Calculated properties

cubic GaP, Pt_Ga center, charge +1, spin 1, about Cs symmetry, nucleus: Ga with 4 P at 2.35 to 2.38 Å, 3.86 Å from the atom with the most spin, mean of 2 alike; HSE06 hybrid DFT (remark: the ground state is unsure; rough, as it's sensitive to the k-mesh; the isotropic part lacks core polarization); isotropic ⁶⁹Ga hyperfine coupling a 26.6 MHz; axial ⁶⁹Ga hyperfine coupling b (A∥ = a + 2b) 3.71 MHz
hexagonal MoC [P-6m2], Cd_Mo center; PBEsol on r2SCAN geometries (remark: not checked against measurements); solution energy (against bulk Cd and bulk Mo) 5.39 eV
tetragonal MoSi2 [I4/mmm], freestanding 1.17 nm thick membrane with (001) surface orientation, made, 9 atomic layers, both faces Si-terminated and cut 1.29 Å above the next Mo layer, with 9.7 N atoms/nm² adsorbed in an ordered layer on the top face, 300 K, current along [110]; RPBE on rescaled r2SCAN geometries (remark: not checked against measurements); ballistic conductance per width (Fermi level shifted by -0.2 eV) 4.72 G₀/nm; ballistic conductance per width (Fermi level shifted by -0.1 eV) 5.48 G₀/nm; ballistic conductance per width (Fermi level shifted by +0.1 eV) 7.29 G₀/nm; ballistic conductance per width (Fermi level shifted by +0.2 eV) 7.81 G₀/nm
OH-terminated amorphous SiO2 (4.1 OH nm⁻²), band of the umbrella of CH3 bonded to O (one mode per cell) at the reacting site after the step O-H* + SiMe3(OMe) → O-SiMe2(OMe)* + CH4, 1.5 nm² cell; GGA-PBEsol (remark: such values missed their lab check in r2SCAN+rVV10; one small patch, and a learned potential made the glass; the product may have lower forms); harmonic wavenumber 1410 cm-1
Mo3Al [Pm-3n], Cr on Mo's site; r2SCAN meta-GGA; Bader charge of Cr 0.21 e; magnetic moment of Cr 1.34 μB; relaxation volume -3.1 Å³; shortest Cr-Mo distance 2.43 Å; shortest Cr-Al distance 2.74 Å
gaseous La(SiMe3)Cl2, name: dichloro(trimethylsilyl)lanthanum; binary-encounter-Bethe (BEB) theory on G0W0 levels//ωB97X-D3(BJ) (remark: not checked against measurements); total electron-impact ionization cross section at 50 eV 25.8 Å²; total electron-impact ionization cross section at 70 eV 26.4 Å²; total electron-impact ionization cross section at 100 eV 25.0 Å²; total electron-impact ionization cross section at 200 eV 19.0 Å²; total electron-impact ionization cross section at 500 eV 10.8 Å²; total electron-impact ionization cross section at 1000 eV 6.43 Å²
Si0.5Ge0.5(100) dimer row with OH on Si and H on Ge in every dimer, alternating side to side, band of the skeletal bend at Mo bonded to Cl and three O (one mode per cell) at the reacting site after the step O-H* + MoO2Cl2 → O-MoO2Cl* + HCl, 1.2 nm² cell; rev-vdW-DF2 (remark: one random arrangement of the alloy; the product may have lower forms); harmonic wavenumber 322 cm-1
bare monoclinic HfO2(-111) slab, one impact of a neutral 50 eV Ar atom, incident at 55° from the normal, on a line that passes 1.49 Å from O 0.6 Å below the top and 0.70 Å from Hf 0.9 Å below the top, slab at 0 K, depths below the host's highest atom, negative above it; r2SCAN molecular dynamics (remark: one trajectory, not a mean); depth of the projectile (at 0.8 fs) -3.55 Å; depth of the projectile (at 5 fs) -3.17 Å; depth of the projectile (at 9.2 fs) -2.80 Å; depth of the projectile (at 13.4 fs) -2.43 Å; depth of the projectile (at 17.6 fs) -2.05 Å; depth of the projectile (at 21.7 fs) -1.68 Å
cubic Rh [Fm-3m], cleavage along a (111) plane decorated with B interstitials, 4.0 B per nm² or 1 per 4 primitive cells of the plane, neutral cell, cut between atomic planes 2.19 Å apart; r2SCAN+rVV10 on r2SCAN geometries (remark: not checked against measurements; r2SCAN probably overstates the clean faces' magnetism); change in the rigid work of separation per B atom (from the pure crystal's) 0.00 eV; peak traction (in rigid separation, estimated at r2SCAN's peak opening) 35.9 GPa; relative change in the peak traction (from the pure crystal's, estimated at r2SCAN's peak opening) -3.1 %
Si dangling-bond site backed by three N and substituted with P, near the interface of Si3N4 on the polar orientations of Al0.25Ga0.75N, 1.0 Å into the amorphous Si3N4 from interface 2, the N face, (000-1), of Al0.25Ga0.75N against Si3N4; HSE06 hybrid DFT (remark: one site in one model; this method missed its lab check); isotropic P-31 hyperfine coupling of the atom with the most spin (charge state +1) 1955.7 MHz
wurtzite ZnO [P63mc], As on O's site, net spin 1 μB at charge +4 and 0 μB at charge +3; r2SCAN meta-GGA (remark: it has rearranged away from the named sites; one charge is never the lowest (negative U); the same atoms are lower as another defect; an unsure charge correction; one charge would lose its carrier to a band; such energies were too low in their lab check); vertical emission energy if radiative (electron capture at charge +4) 0.76 eV; vertical photoionization energy (hole release from charge +4) 0.50 eV
SiO2 on (001) silicon (model 3), O atom (bonded to 2 Si at 1.64 to 1.65 Å with an angle of 142°; 2.3 Å from the defect's centre; 0.1 Å into the Si from the interface) at a regular Si-Si bond with added O (charge 0; 1.5 Å into the Si from the interface) in a stack; r2SCAN ΔSCF on HSE06 geometries (remark: atoms' shifts narrowly missed their lab check; one small model of the interface); core-level O 1s binding-energy shift (relative to the same atom without the defect) 0.32 eV
H-covered diamond(111), neutral S atom on C's site, 0.88 nm² cell; r2SCAN+rVV10 (remark: a carrier lies partly on the slab's underside); mean length of the S atom's bonds to the host (in the top atomic layer) 1.84 Å; mean length of the S atom's bonds to the host (in the top atomic layer, without that site's H) 1.88 Å
non-crystalline In2O3, O atom (bonded to 3 In; 3.40 Å from the defect) at an O vacancy (charge +2; the missing O was bonded to 3 In; nearest metals In at 2.0 Å, In at 2.1 Å, In at 2.2 Å, In at 3.4 Å and In at 3.6 Å); HSE06 on r2SCAN geometries (remark: such values missed their lab check; a learned potential made the glass); quadrupole coupling C_Q of ¹⁷O 4.82 MHz
orthorhombic ZrSi2 [Cmcm], Na_Si center, the lowest of the inequivalent sites; RPBE on r2SCAN geometries (remark: not checked against measurements); solution energy (against bulk Na and bulk Si) 1.91 eV
the aqueous equilibrium [Ba(H2O)9]²⁺ + C4H4O6²⁻ ⇌ [Ba(C4H4O6)(H2O)6] + 3 H2O, ligand, in any protonation state: L-tartrate; r2SCAN-D4/SMD//B3LYP-D4 with 12 explicit outer waters (remark: the same calculation in ωB97M-V/SMD missed its lab check; the method's mean absolute error on like measurements is 2.9 log units); log10 of the binding constant at 25 °C 5.1
adsorbate-free amorphous Al2O3, ligand transfer O* + COCl2 → O-COCl* + Cl*, which hands Cl to a top Al atom (originally bonded to 3 O), 1.11 nm² cell; r2SCAN+rVV10 (remark: one patch of a glass that a learned potential made; the ligand ends on another atom); Cl-Al distance in the product between the atoms that were meant to bond 3.67 Å; length of the new C-O bond in the product 1.30 Å
interstitial W impurity in hydrogenated silicon nitride dielectric (amorphous SiN:H, [H] = 20 at.%), charge +1, Fermi level at mid-gap, mean over cells' lowest sites; r2SCAN meta-GGA (remark: not checked against measurements; the glass is a bond-switching model); solution energy (against bulk W) 2.94 eV; solution energy (against a free W atom) -4.98 eV
InN (space group P63mc) with 2.78% Te occupancy of the N sites (8.9×10²⁰ Te atoms per cm³), periodic array of neutral dopants, at the undoped r2SCAN lattice, no spin-orbit coupling; LAK on r2SCAN geometries (remark: not checked against measurements); Fermi level above the conduction band edge 1.500 eV
zircon (ZrSiO4), H_i-F_O pair, charge 0, C1 symmetry, atom: the defect's H, with 1 Si as neighbours; r2SCAN meta-GGA; single-atom (Einstein) wavenumber (stiffest axis, with all other atoms held) 2309 cm-1; single-atom (Einstein) wavenumber (middle axis, with all other atoms held) 1344 cm-1; single-atom (Einstein) wavenumber (softest axis, with all other atoms held) 738 cm-1
amorphous In-Ga-Zn-O (In:Ga:Zn = 1:3:2), Ga atom (with a share of the trapped electrons; neighbours O at 1.87, 2.02 and 2.03 Å; nearest metal Zn at 2.43 Å; 2.48 Å from the defect) at interstitial H (charge -1; as a hydroxyl; nearest metals Ga at 2.5 Å, Zn at 2.5 Å, Zn at 2.6 Å, Ga at 2.7 Å and In at 2.9 Å); HSE06 ΔSCF on r2SCAN geometries (remark: not checked against measurements; a learned potential made the glass; metals trap two of the electrons, and in HSE06 such forms are almost never as stable as charge +1; includes a lasting rearrangement of the glass; without the cell's charged background, about 0.2 eV higher per unit of positive charge); core-level Ga 2p binding-energy shift (relative to its element's mean in the defect-free film) -0.65 eV
glassy MgSiO3, one Ar atom, at one cell's lowest site, centred 2.69 Å from the nearest atom of the undisturbed glass, closest contact Ar to O 2.82 Å, at rest; r2SCAN+rVV10 (remark: a learned potential made the glass); Bader charge of Ar -0.02 e; largest displacement of an atom of the glass 0.14 Å; strain energy of the glass 0.05 eV
rock-salt MgO, Mn_Mg center, net spin 4 μB at charge +1 and 5 μB at charge 0; r2SCAN meta-GGA (remark: this method missed its lab check); transition level above valence band (+1/0) 2.23 eV; transition level below conduction band (+1/0) 3.46 eV
initially bare Si(100), with buckled dimers (p(2×2)), after adsorbing 6.8 HBr per nm², reaction HBr(g) → HBr(surface, split or whole), 1.18 nm² cell; HSE06//r2SCAN+rVV10 (remark: r2SCAN+rVV10 missed its lab check on metals; a rebuilt layer, which a real surface needn't reach); mean reaction energy (from zero up to this coverage) -1.72 eV; mean reaction energy (from 5.1 per nm² up to this coverage) -0.48 eV
aqueous speciation reaction [NbO(C2O4)(OH)(H2O)2] + C2H2O4 = [NbO(C2HO4)(C2O4)(H2O)2] + H2O, ligand, in any protonation state: oxalate; LC-ωPBE-D3(BJ)/SMD//B3LYP-D4 with no outer waters (remark: not checked against measurements, and ωB97M-V/SMD's mean absolute error on binding constants is 9.3 log units); log10 of the equilibrium constant at 25 °C 0.2
beta-Si3N4, Hg_Si center, charge -3, spin 1/2, about Cs symmetry, nucleus: N with 3 Si at 1.72 to 1.77 Å, 3.09 Å from the atom with the most spin, mean of 2 alike; r2SCAN on HSE06 geometries (remark: this charge is never the stable one); quadrupole coupling eQVzz/h of ¹⁴N -2.29 MHz; net spin on the atom (in its Voronoi cell) 0.021 electrons
bare (0001)-oriented cobalt surface, surface Co atom (bonded to 9 Co, and to Cl and Si of the adsorbate; 0.1 Å above the adsorbate-free surface's top heavy atom; one of 2 alike) beside the adsorbed product of the step SiCl4 → SiCl3* + Cl*, coverage 1.19 per nm²; PBEsol ΔSCF on r2SCAN+rVV10 geometries (remark: its lab check passed, but had no case like this; its calibration, in a metal, may not carry over; the product may have lower forms; about the mean of a spin-split line); core-level Co 2p3/2 binding energy (from the Fermi level, calibrated to one measured line) 778.17 eV
layered hexagonal Al0.75Sc0.25N kept flat, O substituting on 6.25% of the anion sites, with vacancies on 2.08% of the cation sites compensating, clamped to the wurtzite phase's (0001) plane at -3% biaxial strain, one quasi-random Al35Sc12N45O3 cell; GGA-PBEsol (remark: not checked against measurements); lattice constant a 3.131 Å; lattice constant c 4.623 Å
diamond-cubic Ge, S_Ge-Bi_Ge pair, at the measured lattice, charge 0, spin 1/2, about Cs symmetry, nucleus: Bi with 3 Ge at 2.69 to 2.72 Å, part of the defect, 3.58 Å from the atom with the most spin; HSE06 hybrid DFT (remark: this charge is never the stable one; sensitive to the k-mesh); net spin on the atom (in its Voronoi cell) 0.018 electrons; net s spin on the atom (in its PAW sphere) 0.003 electrons; net p spin on the atom (in its PAW sphere) -0.001 electrons; net d spin on the atom (in its PAW sphere) 0.003 electrons
4H-SiC [P6_3mc], O_i-F_C pair, 4H polytype, charge 0, Cs symmetry, local vibrational mode: the only one, an asymmetric Si-O-Si stretch; r2SCAN meta-GGA (remark: may lie within the host's longitudinal optical band); share of the mode's kinetic energy (on the defect's O) 0.71; share of the mode's kinetic energy (on a Si 1.64 Å from the defect's O, the higher in share of 2 such) 0.10; share of the mode's kinetic energy (on a Si 1.64 Å from the defect's O, the lower in share of 2 such) 0.08; angle of the motion from the c axis (for the defect's O) 36 degrees
CoAl [Pm-3m], in shear on (123) along [11-1], other stresses relaxed; GGA-PBEsol (remark: not checked against measurements); engineering shear strain at the peak stress 24.5 %
low-density a-InGaZnO4 model with ρ = 5.53 g·cm⁻³, O atom (bonded to 1 In, 1 Ga and 1 Zn; 3.35 Å from the defect) at an O vacancy (charge +2; the missing O was bonded to 1 In, 1 Ga and 2 Zn; nearest metals Zn at 1.5 Å, Ga at 2.3 Å, In at 2.4 Å, Ga at 3.2 Å and Zn at 3.3 Å); HSE06 on r2SCAN geometries (remark: such values missed their lab check; a learned potential made the glass); quadrupole coupling C_Q of ¹⁷O 4.38 MHz